With r²SCAN, we obtain for HoNi4P2 in P42/mnm a mean on site force constant (Ho) of 167 N/m, a mean on site force constant (Ni) of 133 N/m and a mean on site force constant (P) of 192 N/m.

Calculations on Au$_{3}$SbS$_{3}$ in No. 161 with r²SCAN yield a mean on site force constant (Au) of 115 N/m, a mean on site force constant (Sb) of 118 N/m and a mean on site force constant (S) of 163 N/m.

With r²SCAN, we obtain for Sm(OH)$_{2}$Cl in No. 62 a mean on site force constant (Sm) of 214 N/m, a mean on site force constant (O) of 374 N/m, a mean on site force constant (H) of 276 N/m and a mean on site force constant (Cl) of 56 N/m.

With r2SCAN+rVV10, we obtain for ScOI in No. 12 a mean on site force constant (Sc) of 211 N/m, a mean on site force constant (O) of 205 N/m and a mean on site force constant (I) of 61 N/m.

Calculations on CaPdAsO$_{6}$ in No. 149 with r²SCAN yield a mean on site force constant (Ca) of 96 N/m, a mean on site force constant (Pd) of 628 N/m, a mean on site force constant (As) of 370 N/m and a mean on site force constant (O) of 227 N/m.

Calculations on CsPbPO4 in Pnma with r²SCAN yield a mean on site force constant (Cs) of 38 N/m, a mean on site force constant (Pb) of 116 N/m, a mean on site force constant (P) of 943 N/m and a mean on site force constant (O) of 288 N/m.

With r²SCAN, we obtain for Er2Ru2O7 in Fd-3m a mean on site force constant (Er) of 194 N/m, a mean on site force constant (Ru) of 458 N/m and a mean on site force constant (O) of 210 N/m.

With r²SCAN, we obtain for Na$_{4}$NpO$_{5}$ in No. 87 a mean on site force constant (Na) of 69 N/m, a mean on site force constant (Np) of 671 N/m and a mean on site force constant (O) of 156 N/m.

With r2SCAN+rVV10, we obtain for Li2CaBr4 in C2/m a mean on site force constant (Li) of 37 N/m, a mean on site force constant (Ca) of 83 N/m and a mean on site force constant (Br) of 50 N/m.

With r2SCAN+U, we obtain for MgNiGeO$_{4}$ in No. 74 a mean on site force constant (Mg) of 196 N/m, a mean on site force constant (Ni) of 224 N/m, a mean on site force constant (Ge) of 528 N/m and a mean on site force constant (O) of 252 N/m.

Calculations on LiAlB$_{14}$ in No. 74 with r²SCAN yield a mean on site force constant (Li) of 18 N/m, a mean on site force constant (Al) of 218 N/m and a mean on site force constant (B) of 347 N/m.

Calculations on Mn3Co4Al in I4/mmm with r²SCAN yield a mean on site force constant (Mn) of 205 N/m, a mean on site force constant (Co) of 185 N/m and a mean on site force constant (Al) of 169 N/m.

With r²SCAN, we obtain for Zn2AlCr3Se8 in R-3m a mean on site force constant (Zn) of 90 N/m, a mean on site force constant (Al) of 119 N/m, a mean on site force constant (Cr) of 175 N/m and a mean on site force constant (Se) of 139 N/m.

With r²SCAN, we obtain for FeCo$_{3}$ in No. 123 a mean on site force constant (Fe) of 193 N/m and a mean on site force constant (Co) of 167 N/m.

Calculations on Na3SmBr6 in R-3 with r2SCAN+rVV10 yield a mean on site force constant (Na) of 31 N/m, a mean on site force constant (Sm) of 138 N/m and a mean on site force constant (Br) of 49 N/m.

Calculations on CuRhSiS$_{4}$ in No. 74 with r²SCAN yield a mean on site force constant (Cu) of 78 N/m, a mean on site force constant (Rh) of 327 N/m, a mean on site force constant (Si) of 191 N/m and a mean on site force constant (S) of 197 N/m.

With r2SCAN+rVV10, we obtain for CsSeCN in No. 62 a mean on site force constant (Cs) of 30 N/m, a mean on site force constant (C) of 703 N/m, a mean on site force constant (N) of 572 N/m and a mean on site force constant (Se) of 162 N/m.

With r²SCAN, we obtain for NaMgAs in No. 129 a mean on site force constant (Na) of 23 N/m, a mean on site force constant (Mg) of 95 N/m and a mean on site force constant (As) of 96 N/m.

With r²SCAN, we obtain for SrAlSiN$_{3}$ in No. 4 a mean on site force constant (Sr) of 123 N/m, a mean on site force constant (Al) of 361 N/m, a mean on site force constant (Si) of 536 N/m and a mean on site force constant (N) of 329 N/m.

With r²SCAN, we obtain for Ca$_{3}$YRhO$_{6}$ in No. 167 a mean on site force constant (Ca) of 109 N/m, a mean on site force constant (Y) of 302 N/m, a mean on site force constant (Rh) of 544 N/m and a mean on site force constant (O) of 165 N/m.

With r²SCAN, we obtain for Ca$_{9}$O$_{2}$F$_{14}$ in No. 147 a mean on site force constant (Ca) of 152 N/m, a mean on site force constant (O) of 198 N/m and a mean on site force constant (F) of 80 N/m.

With r²SCAN, we obtain for ScSeS in No. 12 a mean on site force constant (Sc) of 121 N/m, a mean on site force constant (Se) of 114 N/m and a mean on site force constant (S) of 111 N/m.

Calculations on Mg2AlO2(BO3) in Pbam with r²SCAN yield a mean on site force constant (Mg) of 210 N/m, a mean on site force constant (Al) of 295 N/m, a mean on site force constant (B) of 639 N/m and a mean on site force constant (O) of 317 N/m.

With r²SCAN, we obtain for WAlB MAB phase a mean on site force constant (W) of 332 N/m, a mean on site force constant (Al) of 183 N/m and a mean on site force constant (B) of 219 N/m.

With r²SCAN, we obtain for Ag$_{3}$GeP$_{7}$ in No. 11 a mean on site force constant (Ag) of 72 N/m, a mean on site force constant (Ge) of 121 N/m and a mean on site force constant (P) of 202 N/m.

With r2SCAN+U, we obtain for CrP$_{3}$O$_{9}$ in No. 14 a mean on site force constant (Cr) of 398 N/m, a mean on site force constant (P) of 1039 N/m and a mean on site force constant (O) of 408 N/m.

Calculations on SrMg$_{2}$(AsO$_{4}$)$_{2}$ in No. 2 with r²SCAN yield a mean on site force constant (Sr) of 98 N/m, a mean on site force constant (Mg) of 173 N/m, a mean on site force constant (As) of 814 N/m and a mean on site force constant (O) of 269 N/m.

With r²SCAN, we obtain for gamma-MnSe a mean on site force constant (Mn) of 99 N/m and a mean on site force constant (Se) of 114 N/m.

Calculations on Zr$_{6}$CuBi$_{2}$ in No. 189 with r²SCAN yield a mean on site force constant (Zr) of 127 N/m, a mean on site force constant (Cu) of 117 N/m and a mean on site force constant (Bi) of 153 N/m.

With r²SCAN, we obtain for LaAuO2 in Immm a mean on site force constant (La) of 185 N/m, a mean on site force constant (Au) of 197 N/m and a mean on site force constant (O) of 164 N/m.

Calculations on BaGe$_{2}$P$_{2}$ in No. 105 with r²SCAN yield a mean on site force constant (Ba) of 49 N/m, a mean on site force constant (Ge) of 183 N/m and a mean on site force constant (P) of 133 N/m.

With r²SCAN, we obtain for Ag$_{2}$MnGeS$_{4}$ in No. 82 a mean on site force constant (Ag) of 44 N/m, a mean on site force constant (Mn) of 108 N/m, a mean on site force constant (Ge) of 241 N/m and a mean on site force constant (S) of 136 N/m.